Simulation summary

DFT (r2SCAN) predicts that the 121Sb Mössbauer spectrum of BaSbS2F [P4/nmm] has an isomer shift against InSb (Sb) of -6.26 mm/s, a quadrupole coupling (Sb) of 12.45 mm/s, a field gradient Vzz (Sb) of -28.4 ×10²¹ V/m² and a field gradient's asymmetry (Sb) of 0.00. DFT (r2SCAN) gives the 121Sb Mössbauer spectrum of Sr2LaSbO6 [Fm-3m] an isomer shift against InSb (Sb) of 8.36 mm/s and a quadrupole coupling (Sb) of 0.00 mm/s.